First-principles data

When BrIOY2 in C2/m, no. 12 is calculated with r²SCAN-L (remark: doubtful: it includes the strain energy of another functional's geometry), the energy of mixing from Y2OBr2 and Y2OI2 in the C2/m structure is -2.261 meV/atom.